{"formula": "W4S7Se", "sg": "P3m1", "case": "-0.5% biaxial strain in the (0001) plane", "xc": "PBE+D3(BJ)", "me* [m0]": 0.53}
{"formula": "Hf1 Mg2 O6 Sn1", "sg": "Fm-3m", "case": "under 4.5 GPa pressure", "xc": "r2SCAN", "me* [m0]": 0.31}
{"formula": "Al1 Bi1 La2 O6", "sg": "P-6m2", "xc": "PBE", "me* [m0]": 0.59}
{"formula": "O5 Sn1 W1", "sg": "Pmn21", "xc": "PBEsol", "me* [m0]": 0.63}
{"formula": "Al1 Ga5 N6", "sg": "R3", "case": "-2.4% biaxial (0001) strain at constant perpendicular cell length", "xc": "PBEsol", "me* [m0]": 0.22}
{"formula": "YSc4InN6", "sg": "C2/m", "case": "+2.4% biaxial strain in the (001) plane", "xc": "r2SCAN", "remark": "doubtful", "me* [m0]": 0.37}
{"formula": "Mo2 S3 Se1", "case": "free-standing 2D crystal, uniaxial strain of +0.8% parallel to the shortest primitive vector", "xc": "PW91", "me* [m0]": 0.50}
{"formula": "O8 Ti3 Zr1", "sg": "C222", "case": "+2% strain applied along the [001] axis", "xc": "GFN1-xTB (tight binding)", "remark": "doubtful", "me* [m0]": 1.28}
{"formula": "Mg3Be3Zn2S8", "sg": "C2/m", "case": "at 4 GPa", "xc": "WC", "me* [m0]": 0.38}
{"formula": "Cd3S2Se", "sg": "Cm", "case": "-1.5% biaxial strain in the (100) plane", "xc": "LDA", "me* [m0]": 0.08}
{"formula": "Ge3N4", "sg": "I-43d", "xc": "PBEsol", "me* [m0]": 0.21}
{"formula": "Ge3 N8 Si3", "sg": "R3", "xc": "LDA", "me* [m0]": 0.41}
{"formula": "C3 Ge1 O8", "sg": "C2", "case": "under biaxial strain of +3% in the (001) plane", "xc": "optB88-vdW", "me* [m0]": 0.88}
{"formula": "Hf3ZrO8", "sg": "Pmm2", "xc": "PBE", "remark": "doubtful", "me* [m0]": 0.90}
{"formula": "Cd1 Te2 Zn1", "sg": "P-4m2", "case": "+1.6% strain applied along the [001] axis", "xc": "PBEsol+D3(BJ)", "me* [m0]": 0.08}
{"formula": "O6 Pt3 Zn1", "sg": "Cmmm", "xc": "r2SCAN", "me* [m0]": 1.63}
{"formula": "Hg3 Pb3 S3 Se2 Te1", "sg": "P31m", "xc": "PBEsol", "me* [m0]": 0.19}
{"formula": "In4Ga4SSe7", "sg": "P3m1", "case": "+1.5% biaxial strain in the (0001) plane, other dimensions held", "xc": "r2SCAN+D3(BJ)", "me* [m0]": 0.16}
{"formula": "K1 Mg1 Sb1", "sg": "P4/nmm", "case": "under biaxial strain of -1.5% in the (001) plane", "xc": "PW91", "me* [m0]": 0.29}
{"formula": "KAuS", "sg": "Cmcm", "case": "-1.6% uniaxial strain along [001]", "xc": "AM05", "me* [m0]": 0.50}
{"formula": "WTeO6", "sg": "P4mm", "xc": "PBEsol", "me* [m0]": 0.31}
{"formula": "B3SbP2", "sg": "Cc", "xc": "PBE", "me* [m0]": 0.30}
{"formula": "Mn2 P2 S3 Se3", "sg": "R3", "xc": "r2SCAN+rVV10", "me* [m0]": 0.93}
{"formula": "Al1 Ga1 P2", "sg": "R3m", "case": "[1-100] axis strained by +3%, remaining dimensions unchanged", "xc": "GLLB-SC", "remark": "doubtful", "me* [m0]": 0.16}
{"formula": "Hf1 O3 Pb1", "sg": "Amm2", "case": "under biaxial strain of +1.2% in the (100) plane", "xc": "r2SCAN", "me* [m0]": 0.35}
{"formula": "Al3 Ga1 N4", "sg": "P-43m", "case": "under biaxial strain of -0.8% in the (001) plane", "xc": "PBE+D3", "me* [m0]": 0.42}
{"formula": "Mg1 O6 Zn5", "sg": "Cm", "xc": "PBE+D3", "me* [m0]": 0.20}
{"formula": "O4 Ta1 Y1", "sg": "P-4m2", "xc": "PBE", "remark": "doubtful", "me* [m0]": 0.70}
{"formula": "As2 Ge2 Te5", "sg": "P-3m1", "case": "under biaxial strain of +1.6% in the (0001) plane", "xc": "rSCAN", "remark": "doubtful: the gap is so narrow that the bands may be inverted", "me* [m0]": 0.07}
{"formula": "GeSiO4", "sg": "Pmn21", "case": "+2.4% biaxial strain in the (001) plane", "xc": "PBE", "me* [m0]": 0.33}
{"formula": "cubic PbTiO3", "sg": "Pm-3m", "xc": "PBEsol", "remark": "doubtful", "me* [m0]": 0.66}
{"formula": "Hg1 Te5 Zn4", "sg": "I-4", "xc": "LAK", "me* [m0]": 0.10}